DFT results

According to transition-state theory on HSE06-D3(BJ)//r²SCAN+rVV10, the reaction C3H9OSi* + H2 → C3H10OSi + H* at a full inhibitor layer of (dimethylamino)trimethylsilane (bound by SiMe3(NMe2) + H* → SiC3H9* + C2H7N; 3.9 per nm²) on OH-terminated amorphous Ta2O5 (4.7 OH nm⁻²) (1.27 nm² cell, gas at 10 Pa) (remark: r2SCAN+rVV10 missed its lab check on layers' densities and losses; one patch of a glass that a learned potential made; the loss may only thin the layer; the slab has a lower form) has a base-10 logarithm of the per-site net rate in s⁻¹ at 150 °C, assuming no competing reactions of -16.3, a base-10 logarithm of the per-site net rate in s⁻¹ at 250 °C, assuming no competing reactions of -12.3, a base-10 logarithm of the per-site net rate in s⁻¹ at 350 °C, assuming no competing reactions of -9.9 and a base-10 logarithm of the per-site net rate in s⁻¹ at 450 °C, assuming no competing reactions of -8.2.
According to r²SCAN+rVV10, the etch step (*N)2(*NH)SiCl + HF(g) + NH3(g) → (*N)2(*NH)SiF + HCl(g) + NH3(g) (HF replacing Cl, with NH3 as the proton's relay) on (0001) face of beta-Si3N4 bearing 6.0 chlorine atoms and 6.0 NH groups per square nanometer (1.50 nm² cell) (remark: the saddle covers only a later part of the step) has a change in outward dipole moment per cell from the initial surface to the transition state of 0.99 e Å.